DFT results

At the PBE level, WNiSr$_2$S$_6$ in No. 225 shows a near-Fermi-level density of states (DOS, window half-width ≈ 0.2 eV) of 0.442 states/eV per atom. At the PBE level, GeSiO$_4$ in No. 82 (biaxially strained by +0.75% in the (001) plane) shows an ε(0) of 4.5.